When an M-phase (P21/c) HfO2 (-101) film with 8 layers of metal ions and vacuum on both sides (at -1.5% biaxial strain, bare) is calculated with one-shot HSE06 on r2SCAN+rVV10 orbitals and geometries (remark: not checked against measurements; the k-mesh can miss a band edge), the ionization energy averaged over both surfaces is 7.41 eV, the depth of the conduction band minimum below the vacuum level, averaged over both faces is 1.88 eV and the calculated electronic band gap (counting any surface states) is 5.5 eV. We ran r2SCAN+rVV10 on a free-standing (-111) film of 5 cation layers cut from monoclinic (P21/c) ZrO2 (bare) (remark: not checked against measurements; the k-mesh can miss a band edge) and found that its ionization energy averaged over both surfaces is 6.84 eV, its depth of the conduction band minimum below the vacuum level, averaged over both faces is 2.92 eV and its calculated electronic band gap (counting any surface states) is 3.9 eV. We ran one-shot HSE06 on r2SCAN+rVV10 orbitals and geometries on a free-standing (001) film of 12 cation layers cut from polar orthorhombic (Pca21) Hf0.5Zr0.5O2 (polar axis c, Hf and Zr in alternate planes, with 2 H2O taken up on each face and 1 × (H⁺ taken off on the positive face and H⁺ added on the negative face) per 26 Å² cell) (remark: not checked against measurements; sensitive to the arrangement of H; the k-mesh can miss a band edge) and found that its IE (positive polar face) is 6.77 eV, its ionization potential (IP) of the negative polar face is 5.75 eV, its electron affinity (EA) on the face with positive polarisation charge is 1.50 eV, its Eea (negatively polarised face) is 0.48 eV and its calculated electronic band gap (counting any surface states) is 5.3 eV.